[vdW-DF-cx] AuCu4Sr (#187): density of states within about 0.2 eV of the Fermi level = 0.434 states/eV per atom
[MS-B86bl] MnCo3Fe2Ni2 (P-4m2), on the lattice of MnCo3Pt2Ni2: density of states within about 0.2 eV of the Fermi level = 0.656 states/eV per atom, spin polarisation near the Fermi level = -51.47 %, largest spin moment on one atom = 3.610 μB
[DFT-r2SCAN] VRuPdSi3 (Pmm2): density of states within about 0.2 eV of the Fermi level = 0.451 states/eV per atom
[rev-vdW-DF2] Nb2PtS6 (#12), pressurized to 3 GPa: density of states within about 0.2 eV of the Fermi level = 0.160 states/eV per atom
[DFT-PBEsol] MgPt4Sn2Sr (#166), +1.5% strain applied along the [0001] axis: density of states within about 0.2 eV of the Fermi level = 0.351 states/eV per atom
[DFT-HSE06] Au2Ni (#12): density of states within about 0.2 eV of the Fermi level = 0.247 states/eV per atom, spin polarisation near the Fermi level = -14.26 %, largest spin moment on one atom = 0.960 μB
[OFR2] Au3CoIn4 (#164): density of states within about 0.2 eV of the Fermi level = 0.533 states/eV per atom
[DFT-r2SCAN] Ag7Al3 (C2/m), +0.75% shear strain between [001] and [010] (remark: doubtful): density of states within about 0.2 eV of the Fermi level = 0.229 states/eV per atom
[SOGGA] MnIrCoSn (F-43m): density of states within about 0.2 eV of the Fermi level = 0.271 states/eV per atom, mean Fermi velocity = 6.037 10⁵ m/s, spin polarisation near the Fermi level = 89.09 %, largest spin moment on one atom = 3.398 μB
[DFT-r2SCAN] Cu3Pd5 (#123): density of states within about 0.2 eV of the Fermi level = 0.946 states/eV per atom, shear modulus (Hill average) = 53.43 GPa, Young's modulus (Hill average) = 145.6 GPa, elastic constant C11 = 254.3 GPa, elastic constant C12 = 116.5 GPa, elastic constant C13 = 162.7 GPa
[MS0] NiMo7 (P4/mmm), on the lattice of TiMo7: density of states within about 0.2 eV of the Fermi level = 0.725 states/eV per atom
[DFT-PBEsol] AsGa4N2P (#8), strained +1.12% in shear between [010] and [100]: density of states within about 0.2 eV of the Fermi level = 0.114 states/eV per atom, energy relative to the unstrained cell = 0.296 meV/atom, shear stress = 0.534 GPa
[DFT-PBEsol] Fe4MnTi (#216): density of states within about 0.2 eV of the Fermi level = 0.849 states/eV per atom, spin polarisation near the Fermi level = 16.40 %, largest spin moment on one atom = 3.186 μB
[rMS-RPBEl] Hf2S5TaTe (#156): density of states within about 0.2 eV of the Fermi level = 0.347 states/eV per atom
[DFT-PBEsol] NaAg6Sn2 (P4/mmm): density of states within about 0.2 eV of the Fermi level = 0.374 states/eV per atom, shear modulus (Hill average) = 15.02 GPa, Young's modulus (Hill average) = 41.55 GPa, elastic constant C11 = 68.88 GPa, elastic constant C12 = 54.07 GPa, elastic constant C13 = 54.08 GPa
[HISS] AgPt3 (#25): density of states within about 0.2 eV of the Fermi level = 0.629 states/eV per atom, mean Fermi velocity = 5.075 10⁵ m/s
[DFT-r2SCAN] beta-W-type InNb3, (001) plane strained biaxially by -1%: density of states within about 0.2 eV of the Fermi level = 1.435 states/eV per atom, energy relative to the unstrained cell = 2.995 meV/atom, mean in-plane stress, positive in tension = -2.466 GPa
[HISS] Co3Ni4Pt (#8): density of states within about 0.2 eV of the Fermi level = 0.230 states/eV per atom, spin polarisation near the Fermi level = -15.43 %, largest spin moment on one atom = 2.194 μB
[DFT-PBEsol] Hf2Pd3Si4 (#164), cell parameters taken from Hf2Ni3Si4: density of states within about 0.2 eV of the Fermi level = 0.337 states/eV per atom
[PBEsol+SOC] CrN5Nb3Zr (#44): density of states within about 0.2 eV of the Fermi level = 0.425 states/eV per atom, largest spin moment on one atom = 2.065 μB, largest orbital moment on one atom, in size = 0.019 μB
[DFT (LDA)] C2InSc4Sn (#187), cell parameters taken from Ti4InSnC2: density of states within about 0.2 eV of the Fermi level = 0.420 states/eV per atom
[SCAN] C4SiTi2W (#156): density of states within about 0.2 eV of the Fermi level = 0.304 states/eV per atom
[TM] trinickel tetraselenide (#166), cell parameters taken from Pt3Se4: density of states within about 0.2 eV of the Fermi level = 0.550 states/eV per atom
[OFR2] Hf4NbC4 (I4/m), -3% biaxial strain in the (001) plane: density of states within about 0.2 eV of the Fermi level = 0.441 states/eV per atom